First-principles data

At the DFT-r2SCAN level, Fe2CoPd5 intermetallic (#55) shows a formation energy from the elements of -0.12 eV/atom.
According to DFT-r2SCAN, LaGaPoO6 (#163) has a formation energy from the elements of -1.98 eV/atom.
According to DFT-r2SCAN, the calcium platinum zinc boride Ca2Pt6ZnB (#166) has a formation energy from the elements of -0.76 eV/atom.
According to DFT-r2SCAN, the magnesium tantalum niobium oxide MgTaNbO6 (#18) has a formation energy from the elements of -3.07 eV/atom.
According to DFT-r2SCAN, the neodymium molybdenum oxide Nd2Mo4O15 (#2) has a formation energy from the elements of -2.59 eV/atom.
According to DFT-r2SCAN, the lanthanum aluminum silicide La5AlSi2 (#140) has a formation energy from the elements of -0.56 eV/atom.
At the DFT-r2SCAN level, the yttrium gallium germanide Y3Ga2Ge2 (#12) shows a formation energy from the elements of -0.84 eV/atom.
At the DFT-r2SCAN level, Ta2MoCo intermetallic (#123) shows a formation energy from the elements of -0.17 eV/atom.
At the DFT-r2SCAN level, Yb3TlN (Pm-3m) shows a formation energy from the elements of -0.95 eV/atom.
At the DFT-r2SCAN level, PdPtSn intermetallic (#194) shows a formation energy from the elements of -0.48 eV/atom.
According to DFT-r2SCAN, Ca2NiPtSn4 intermetallic (#38) has a formation energy from the elements of -0.62 eV/atom.
According to r²SCAN+rVV10, the thallium niobium chloride TlNbCl6 (#15) has a formation energy from the elements of -1.53 eV/atom.
According to DFT-r2SCAN, Ba3Pd4Zn2 intermetallic (#12) has a formation energy from the elements of -0.57 eV/atom.
At the r²SCAN+U level, Co2Fe3Nb(PO4)6 (#146) shows a formation energy from the elements of -2.28 eV/atom.
At the r²SCAN+rVV10 level, Ca4Sb2O (#11) shows a formation energy from the elements of -1.76 eV/atom.
According to DFT-r2SCAN, NbCoGa2 (P4/mmm) has a formation energy from the elements of -0.26 eV/atom.
At the DFT-r2SCAN level, ZrTaMn2 intermetallic (#123) shows a formation energy from the elements of 0.02 eV/atom.
According to DFT-r2SCAN, the lithium lanthanum aluminum oxide LiLa4AlO8 (#65) has a formation energy from the elements of -3.47 eV/atom.
At the r²SCAN+rVV10 level, La4SiBiSe2 (P2/m) shows a formation energy from the elements of -1.66 eV/atom.
According to r²SCAN+rVV10, CaIn2Cl6 (C2/c) has a formation energy from the elements of -1.75 eV/atom.
At the DFT-r2SCAN level, Na3Pd3Cd2 intermetallic (#189) shows a formation energy from the elements of -0.26 eV/atom.
At the r²SCAN+U+rVV10 level, the cesium sodium vanadium chloride CsNaVCl6 (#5) shows a formation energy from the elements of -1.65 eV/atom.
According to DFT-r2SCAN, the strontium palladium germanide Sr8PdGe2 (#12) has a formation energy from the elements of -0.38 eV/atom.
At the DFT-r2SCAN level, CaCo2BP (#107) shows a formation energy from the elements of -0.60 eV/atom.
At the DFT-r2SCAN level, Ta6Fe5Ni intermetallic (#71) shows a formation energy from the elements of -0.05 eV/atom.
According to DFT-r2SCAN, the sodium actinium indium sulfide NaAc2InS5 (#36) has a formation energy from the elements of -1.89 eV/atom.
At the r²SCAN+rVV10 level, C3H7CdCl2NO2 (#33) shows a formation energy from the elements of -0.71 eV/atom.
According to r²SCAN+rVV10, BaAgCu2Cl6 (P-1) has a formation energy from the elements of -1.37 eV/atom.
At the DFT-r2SCAN level, IrPd12Pt3 intermetallic (#123) shows a formation energy from the elements of 0.02 eV/atom.
According to r²SCAN+U, MnFe3Sb2(PO4)6 (#1) has a formation energy from the elements of -2.15 eV/atom.
At the r²SCAN+rVV10 level, C3H14FInN2O6P2 (P-1) shows a formation energy from the elements of -0.99 eV/atom.
According to DFT-r2SCAN, Nb6Ni16Si7 (Fm-3m) has a formation energy from the elements of -0.62 eV/atom.